When the GaCoRhMn(110) surface (#216) (4.1 Å film) is calculated with r2SCAN, the net spin moment is 1.6 μ_B/atom. When a freestanding sheet of RuLi2Br6 (#162) (1 layer) is calculated with rVV10, the net spin moment is 0.2 μ_B/atom. When Cu3Fe2Ni3 (#65) is calculated with PBEsol, the net spin moment is 1.0 μ_B/atom. We ran vdW-DF2 on SmB2C2 (#127) and found that its net spin moment is 1.1 μ_B/atom. When the SnNiMn(11-20) surface (#194) (8.6 Å film) is calculated with HSE06, the net spin moment is 1.6 μ_B/atom. When a (010) surface slab of Pt3CoFe2 (about 11 Å thick ({110} on the underlying tetragonal axes)) is calculated with PBEsol, the net spin moment is 1.5 μ_B/atom. When the Ni2CoRu(11-20) surface (#187) (3.8 Å film) is calculated with HISS (remark: doubtful: the run may have ended in a false, metastable or unconverged electronic or spin state), the net spin moment is 1.6 μ_B/atom. When the triclinic copper(II) tungstate(110) surface (10.3 Å film) is calculated with PBEsol (remark: not the ground state; doubtful: two programs disagree under PBEsol), the net spin moment is 0.2 μ_B/atom.